Simulation summary

| formula | symmetry | system | theory | remark | result |
|---|---|---|---|---|---|
| Zn6S2TeSe3 | #1 | uniaxial [001] strain of -0.75% | r2SCAN | - | volume 22.4 Å³/atom |
| ZrMoSi4C6 | #25 | - | HSE12s | - | calculated band gap 0.00 eV |
| B19 MoIr | #51 | - | HSEsol+SOC | - | density of states within about 0.2 eV of the Fermi level 0.523 states/eV per atom; mean Fermi velocity 6.375 10⁵ m/s |
| ordered Mg0.25Zn0.75O | #115 | +2% (001) biaxial strain | vdW-DF2 | - | energy relative to the unstrained cell 3.125 meV/atom; mean in-plane stress, positive in tension 2.011 GPa |
| TiRhCu2 | #129 | - | optPBE-vdW | - | volume 13.9 Å³/atom |
| löllingite (FeAs2) | - | - | MN12-SX | - | calculated smallest direct gap 1.904 eV |
| V2MoO8 | #8 | - | r2SCAN | - | lattice constant a 18.86 Å; lattice constant b 3.633 Å; density 3.708 g/cm³; mean distance to the nearest neighbour 1.717 Å; β of the conventional cell 90.01 °; mean distance from V to its 5 nearest neighbours 1.826 Å |
| Sc3Pt2 | #164 | - | PET-MAD-S 1.6 (machine-learned potential) | - | bulk modulus 108 GPa |
| AuSn2Sb | R-3m | - | r2SCAN | - | resistivity at 300 K 13.6 μΩ cm |
| chalcopyrite AuInTe2 | - | constrained to the AgInTe2 lattice | PBEsol | - | lowest optical phonon at the zone centre (negative if imaginary) 22.78 cm⁻¹ |
| MgCdZnTeSe2 | #6 | - | r2SCAN | - | volume 28.0 Å³/atom |
| HfNbO4 | #119 | P = 4 GPa | PBEsol | - | resistivity times mean free path, ρλ (along c) 64.98 10⁻¹⁶ Ω m² |
| Ir4Ga4AlB | #12 | - | PET-OMAD-S (machine-learned potential) | - | volume 14.4 Å³/atom |
| Ti3SnO8 | #215 | constrained to the Zr3SnO8 lattice | HSE12s+SOC | - | calculated smallest direct gap 3.825 eV |
| LiCu3TiTe4 | #215 | - | r2SCAN | - | volume 25.1 Å³/atom |
| AuIn4AlTe8 | P-42m | - | PBEsol | - | formation energy -0.26 eV/atom |
| La2FeNiO6 | #148 | - | r2SCAN | - | magnetic moment 0.60 μB/atom |
| Ta3WCo2 | #42 | - | PET-OMat-S (machine-learned potential) | without LO-TO splitting | highest zone-center phonon 323 cm-1 |
| CuSbTe2 | #62 | - | r2SCAN | - | lowest optical phonon at the zone centre (negative if imaginary) 21.39 cm⁻¹ |
| BaSr2Tl3Sn3H3 | R3 | - | PBEsol | - | volume 25.0 Å³/atom |
| TiSiO4 | #82 | - | LDA | doubtful | electron effective mass 3.33 m_e |
| ScInS2 | #160 | - | PBEsol | - | lowest optical phonon at the zone centre (negative if imaginary) 47.79 cm⁻¹ |
| ZrV5O3 | #157 | constrained to the ZrAg5O3 lattice | r2SCAN | - | lowest optical phonon at the zone centre (negative if imaginary) 85.92 cm⁻¹ |
| SrYAgSe3 | Cmcm | - | HISS | - | hole mass (harmonic mean over directions) 0.461 m_e |
| V6N2O | #162 | - | r2SCAN+rVV10 | - | density of states within about 0.2 eV of the Fermi level 0.718 states/eV per atom |
| ordered Ge0.25Sn0.625Si0.125 | #35 | -3% (001) biaxial strain | MS2 | - | calculated band gap 0.00 eV |
| Ag2SiS3 | #15 | - | PBEsol | without LO-TO splitting | highest zone-center phonon 524 cm-1 |
| L21 FeCo2In | - | - | LDA | - | density of states within about 0.2 eV of the Fermi level 0.476 states/eV per atom; mean Fermi velocity 4.138 10⁵ m/s; spin polarisation near the Fermi level -8.56 %; largest spin moment on one atom 2.683 μB |
| ZnTl2SnSb4 | I-42m | - | r2SCAN | - | formation energy 0.00 eV/atom |
| CsLiCu2Br4 | #23 | uniaxial [100] strain of +0.5% | r2SCAN | - | longest distance from Li to its first shell of neighbours 2.556 Å; mean transverse strain -0.182 % |
| LaTi2NiPd | #107 | - | HSE06 | - | elastic constant C33 111.5 GPa; elastic constant C44 24.19 GPa; Poisson's ratio (Hill average) 0.365; longitudinal speed of sound in a polycrystal 4.506 km/s; transverse speed of sound in a polycrystal 2.080 km/s; elastic Debye temperature 259.3 K |
| Pb3Sn2Se2Te3 | #160 | - | WC | doubtful: the gap is so narrow that the bands may be inverted | hole mass (harmonic mean over directions) 0.076 m_e |